As2 Ga5 N2 P1 (R3m) by PET-MAD-S 1.6 (machine-learned potential) -> Voigt–Reuss–Hill shear modulus 51.55 GPa, Young's modulus (Voigt–Reuss–Hill average) 131.0 GPa, C11 158.5 GPa, C12 60.57 GPa, C13 51.98 GPa, C33 213.2 GPa
Ba1 Ca1 O6 Ti1 Zr1 (P4mm) by r²SCAN -> mean atomic volume 13.6 Å^3/atom
stannite CuMn₂InSe₄ by PBEsol+U -> largest on-site spin moment 4.509 Bohr magnetons
C12H11Cl3CoN6 (P-1), at 3 GPa by OFR2 -> magnetic moment 0.09 μ_B/atom
K2Pd2CoS4 (Fmmm), spins alternating (010) planes by HSE06 -> largest on-site spin moment 1.077 Bohr magnetons
Ba2 Ca1 O6 Os1 (I4/m) by r²SCAN (remark: not the ground state) -> density of states within about 0.2 eV of the Fermi energy 0.452 states/eV per atom, DOS spin polarization near EF 99.98 %, largest on-site spin moment 1.405 Bohr magnetons
BaLuTe2H (P4/mmm) by PBEsol -> computed direct band gap 0.718 eV
MgCdCl2 (C2/m) by rVV10 (remark: doubtful) -> electron effective mass 0.18 mₑ